Simulation summary

- trigonal Hf6VSb2 (hafnium vanadium antimonide) (#157), neutral C interstitial defect (C_i), 27-atom cell: HISS mean density of states in a window of roughly ±0.4 eV centred on E_F 0.498 states/eV per atom
- tetragonal BCRhY (#129), neutral Rh interstitial (Rh_i), 32-atom cell, from the pure elements: optB86b-vdW (remark: doubtful: it includes the strain energy of another functional's geometry) energy of formation 2.94 eV
- monoclinic ordered W0.25Mo0.75P1.5As0.5 (#8), neutral W on the As site (WAs) (next to 3 Mo and 1 P), 36-atom cell: DFT-HSE06 mean density of states in a window of roughly ±0.4 eV centred on E_F 0.144 states/eV per atom
- tetragonal Ru2CuO6 (ruthenium copper oxide) (#136), (100) facet, 4.5 Å film: DFT-r2SCAN mean density of states in a window of roughly ±0.2 eV centred on E_F 0.673 states/eV per atom
- tetragonal La4Ni3O8 (lanthanum nickel oxide) (#139), Zn atom occupying a Ni lattice site (ZnNi) (site 1 of 2), 1 in 6: vdW-DF-C09 mean density of states in a window of roughly ±0.4 eV centred on E_F 0.257 states/eV per atom, spin polarisation near the Fermi level -22.80 %, net spin magnetic moment per cell 1.918 μ_B, largest on-site spin moment 0.399 μ_B
- ScZrZn3, (010) film, about 13 Å thick (on the ordered crystal's own axes), with Mg for the outermost Sc: DFT-r2SCAN mean density of states in a window of roughly ±0.2 eV centred on E_F 0.577 states/eV per atom
- cubic Mn3BeSe4 (manganese beryllium selenide) (#215): HSE03 (remark: not the ground state) calculated VBM–CBM gap 1.91 eV
- C15 Co2Ti, Nb atom occupying a Ti lattice site (NbTi), 1 in 8: DFT-r2SCAN lattice parameter a 6.590 Å, mean dopant–neighbour distance over the 16 closest atoms 2.772 Å, ΔV/V (per-atom volumes) 0.531 %
- orthorhombic ordered InP0.125As0.875 (#38), Ga atom occupying an In lattice site (GaIn) (site 3 of 5), 1 in 16: DFT-HSE06 calculated largest gap near E_F 0.512 eV, calculated highest occupied to lowest unoccupied eigenvalue gap 0.512 eV
- tetragonal TiPd9Al2 intermetallic (#123): DFT-r2SCAN lattice parameter a 3.891 Å, unit cell dimension c 11.57 Å
- monoclinic Ga4In2S5Se (#8): HSE06+D3 calculated VBM–CBM gap 2.05 eV
- Ga3SiCN3 (Pm), neutral C vacancy, 32-atom cell, from the pure elements: MS-B86bl (remark: doubtful: it includes the strain energy of another functional's geometry) energy of formation 4.43 eV
- alpha-Sn, Br at a substitutional site (BrSn), 1 in 32: DFT-r2SCAN mean density of states in a window of roughly ±0.4 eV centred on E_F 0.143 states/eV per atom
- cubic ScCoPtGa intermetallic (#216), (110) facet, 4.3 Å film: DFT-PBEsol mean NN distance 2.447 Å, geometric slab thickness excluding atomic radii 2.603 Å, minimum nearest-neighbour distance 2.367 Å
- epsilon-Co3N, Si atom occupying a Co lattice site (SiCo), 1 in 18: DFT-r2SCAN mean density of states in a window of roughly ±0.4 eV centred on E_F 0.854 states/eV per atom, spin polarisation near the Fermi level -53.62 %, net spin magnetic moment per cell 21.67 μ_B, largest on-site spin moment 2.002 μ_B
- orthorhombic Zr2ZnSi (zirconium zinc silicide) (#38), (010) facet, 7.6 Å film: DFT-PBEsol mean density of states in a window of roughly ±0.2 eV centred on E_F 0.846 states/eV per atom